Simulation summary

HSE06 on r2SCAN+rVV10 geometries gives lutetium-doped Hf0.5Zr0.5O2, monoclinic P21/c polymorph, 6.25% cation-site substitution, 1.56% of O sites vacant as compensation (lattice-matched to the polar phase's (001) plane under +2% biaxial strain, own minimum-energy orientation, cation disorder from a single Hf15Zr15Lu2O63 SQS) (remark: not checked against measurements) a film energy relative to the polar orthorhombic phase (Pca2_1) film of -88.6 meV per formula unit.
HSE06 on r2SCAN+rVV10 geometries predicts that Y-doped antipolar orthorhombic Pbca HfO2 with 6.25% Y on the cation sites and 1.56% charge-compensating O vacancies on the O sites (lattice-matched to the polar phase's (111) plane under 0% biaxial strain, own minimum-energy orientation, cation disorder from a single Hf30Y2O63 SQS) (remark: not checked against measurements) has a film energy relative to the polar orthorhombic phase (Pca2_1) film of -9.5 meV per formula unit.
HSE06 on r2SCAN+rVV10 geometries gives tetragonal P42/nmc ZrO2 with Lu substituting 6.25% of the cation sites and charge-compensating vacancies on 1.56% of the O sites (lattice-matched to the polar phase's (111) plane under -2% biaxial strain, own minimum-energy orientation, cation disorder from a single Zr30Lu2O63 SQS) (remark: the same calculation in r2SCAN+rVV10 missed its lab check) a film energy relative to the polar orthorhombic phase (Pca2_1) film of -9.2 meV per formula unit.
DFT (r2SCAN) predicts that tetragonal (P42/nmc) Hf0.5Zr0.5O2 (clamped to the polar phase's (011) plane at +1% biaxial strain, in its own lowest orientation, one quasi-random Hf16Zr16O64 cell) (remark: the same calculation in r2SCAN+rVV10 missed its lab check) has a film energy relative to the polar orthorhombic phase (Pca2_1) film of 60.6 meV per formula unit.
DFT (LDA) predicts that Sr-doped polar orthorhombic HfO2 (Pca2₁) with Sr on 3.12% of cation sites and charge-compensating vacancies on 1.56% of O sites (lattice-matched to the polar phase's (001) plane under +2% biaxial strain, own minimum-energy orientation, cation disorder from a single Hf31SrO63 SQS) (remark: not checked against measurements) has a film energy relative to the polar orthorhombic phase (Pca2_1) film of -15.0 meV per formula unit.
HSE06 on r2SCAN+rVV10 geometries gives aluminum-doped HfO2, monoclinic P21/c polymorph, 12.5% cation-site substitution, 3.12% of O sites vacant as compensation (lattice-matched to the polar phase's (111) plane under 0% biaxial strain, own minimum-energy orientation, cation disorder from a single Hf28Al4O62 SQS) (remark: not checked against measurements; a more distorted form of the stress-free polar phase is lower) a film energy relative to the polar orthorhombic phase (Pca2_1) film of -46.8 meV per formula unit.
DFT (LDA) predicts that antipolar orthorhombic (Pbca) HfO2 with Sr on 6.25% of the cation sites and compensating vacancies on 3.12% of the O sites (clamped to the polar phase's (001) plane at +2% biaxial strain, in its own lowest orientation, one quasi-random Hf30Sr2O62 cell) (remark: not checked against measurements) has a film energy relative to the polar orthorhombic phase (Pca2_1) film of -32.1 meV per formula unit.
DFT (PBEsol) gives Hf0.5Zr0.5O2 in the polar orthorhombic (Pca2₁) phase with anion-site N (3.12%) and compensating vacancies on 1.56% of the O sites (lattice-matched to the polar phase's (111) plane under -2% biaxial strain, own minimum-energy orientation, cation disorder from a single Hf16Zr16O61N2 SQS) (remark: not checked against measurements) a film energy relative to the polar orthorhombic phase (Pca2_1) film of -0.1 meV per formula unit.
DFT (PBEsol) predicts that Sc-doped polar orthorhombic HfO2 (Pca2₁) with Sc on 6.25% of cation sites and charge-compensating vacancies on 1.56% of O sites (lattice-matched to the polar phase's (001) plane under -1% biaxial strain, own minimum-energy orientation, cation disorder from a single Hf30Sc2O63 SQS) (remark: not checked against measurements) has a film energy relative to the polar orthorhombic phase (Pca2_1) film of 0.0 meV per formula unit.
DFT (r2SCAN) predicts that P21/c ZrO2 with 6.25% of the cations replaced by La and 6.25% by Ta (lattice-matched to the polar phase's (001) plane under -2% biaxial strain, own minimum-energy orientation, cation disorder from a single Zr28La2Ta2O64 SQS) (remark: not checked against measurements) has a film energy relative to the polar orthorhombic phase (Pca2_1) film of -23.2 meV per formula unit.
DFT (r2SCAN) gives titanium-doped HfO2, monoclinic P21/c polymorph, 12.5% cation-site doping (lattice-matched to the polar phase's (001) plane under -2% biaxial strain, own minimum-energy orientation, cation disorder from a single Hf28Ti4O64 SQS) (remark: not checked against measurements) a film energy relative to the polar orthorhombic phase (Pca2_1) film of -59.6 meV per formula unit.
DFT (PBEsol) gives polar orthorhombic (Pca21) Hf0.5Zr0.5O2 with Y on 12.5% of the cation sites and compensating vacancies on 3.12% of the O sites (clamped to the polar phase's (111) plane at 0% biaxial strain, in its own lowest orientation, one quasi-random Hf14Zr14Y4O62 cell) (remark: not checked against measurements) a film energy relative to the polar orthorhombic phase (Pca2_1) film of 0.0 meV per formula unit.